| compound | system | functional | remark | result |
|---|---|---|---|---|
| an O vacancy holding one H in amorphous In-Ga-Sn oxide (In:Ga:Sn = 4:1:1) | 11 sampled sites that can trap electrons, Fermi level at the conduction band minimum | DFT (r2SCAN) | a learned potential made the glass; not checked against measurements | share of sites whose stable charge is +1 100 % |
| a-In-Sn-O (In:Sn = 1:1) containing an H_i defect | 12 sampled sites that can trap electrons, Fermi level at the conduction band minimum | HISS | a learned potential made the glass; not checked against measurements | share of sites whose stable charge is +1 92 %; share of sites whose stable charge is -1 8 % |
| a-In-Ge-O (In:Ge = 5:1) containing an H_i defect | 18 sampled sites that can trap electrons, Fermi level at the conduction band minimum | HISS | a learned potential made the glass; not checked against measurements | share of sites whose stable charge is +1 100 % |